[SCAN+rVV10] Y2Se2Te in #71 (remark: doubtful: it includes the strain energy of another functional's geometry): formation energy from the elements = -1.97 eV/atom
[mBEEF] ZnO2 in #225: density of states within about 0.4 eV of the Fermi energy = 1.139 states/eV per atom
[GGA-PBEsol] SmCd2, (10-10) surface slab, thickness ≈ 9 Å: magnetization M = 2.18 Bohr magnetons per atom
[PET-OMat-S (machine-learned potential)] PdCoNiRhO6 in #146: Debye characteristic temperature from elastic data = 548.2 K
[r²SCAN] Zr2TiGeO8 in #44: calculated widest gap in the density of states around EF = 2.630 eV, calculated HOMO-LUMO gap = 2.630 eV
[r²SCAN] NbMo2Se4Te2, Cr substituting for Mo (next to 6 Se) in a sheet, 1 in 6: average distance from the dopant site to its 6 nearest neighbors = 2.456 angstrom
[optB88-vdW] MgTi2Nb(1 1 0) surface in #123, film 7.0 angstroms in thickness: density of states within about 0.2 eV of the Fermi energy = 1.512 states/eV per atom
[HSE] Hf2Ti3Si4 in #14, Zr(Hf) defect, 1/8 substitution: density of states within about 0.4 eV of the Fermi energy = 0.440 states/eV per atom
[PET-OMat-S (machine-learned potential)] La4FeNiO8 in #12 (remark: doubtful: it relaxed to a cell whose proportions differ from the given one's by over 8%): maximum zone-centre phonon frequency ω_max of the modelled cell = 621.2 cm^-1, excess enthalpy over a mechanical mixture of Cmce La2NiO4 and Cmce La2FeO4 = -14.06 meV/atom
[PET-OMAD-S (machine-learned potential)] TaNbW2Se8 in #156, V(W)^{×} defect (site 1 of 2), supercell size: 36 atoms, reference: pure elements (remark: doubtful: it includes the strain energy of another functional's geometry): E_f = 4.40 eV
[LDA] SnGeO4(0 0 1) surface in #47, film 9.8 angstroms in thickness: conduction band minimum below the vacuum level = 6.05 eV
[rVV10] LiSrP(11-20) surface in #194, film 8.7 angstroms in thickness: conduction band minimum below the vacuum level = 2.66 eV
[PBEsol+D3] In5AlP4Sb2 in #1, Ge(P) defect (site 2 of 4), 1/8 substitution (remark: doubtful: it includes the strain energy of another functional's geometry): substitutional energy = 1.13 eV
[PET-MAD-S 1.6 (machine-learned potential)] Ta5W in #65, Ta(W)^{×} defect, Ta-rich case, periodic cell with 24 atoms: E_f = 0.00 eV
[r²SCAN] Ba5AuAg4(1 1 0) surface in #123, film 8.5 angstroms in thickness: density of states within about 0.2 eV of the Fermi energy = 0.970 states/eV per atom
[r²SCAN] In2AsSb in P1, neutral Sb vacancy (site 1 of 2), 32-atom cell, from the pure elements: E_f = 2.56 eV
[r²SCAN+D3(BJ)-ATM] Zn3Sn2O7 in Cmc21, neutral Sn vacancy, 48-atom cell, from the pure elements: E_f = 11.17 eV
[r²SCAN] ScZnVO4 in #74, v(V)^{×} defect, calculated in a cell of 28 atoms (remark: doubtful: differences from other cells or methods may come from unequal k-meshes, smearings or other settings): max. atomic spin moment ms = 0.924 μ_B
[r²SCAN] Ba5Co5O14 in P-3m1, F substituting for O (site 1 of 3), 1 in 14: substitutional energy = -2.14 eV
[HSE] Cd4HgTeSSe3 in #6: calculated bandgap = 0.95 eV
[r²SCAN] Cu2ZnO4 in #160, Au(Zn) defect (6-fold site), 1/4 substitution: density of states within about 0.4 eV of the Fermi energy = 0.836 states/eV per atom
[HSE] Rb3Li3Zn2CdS6 in #22: calculated bandgap = 3.43 eV
[GGA-PBEsol] Nb3Pd2 in I4/mmm, (101) surface, 5.5 Å film: density of states within about 0.2 eV of the Fermi energy = 1.142 states/eV per atom
[r²SCAN+D3(BJ)] TeAsCl in #156, 2D form, 2 monolayers: average nearest-neighbour interatomic distance = 2.738 angstrom, vertical height h between the lowest and highest atoms = 9.462 angstrom, mean interlayer spacing ⟨d⟩ = 6.316 angstrom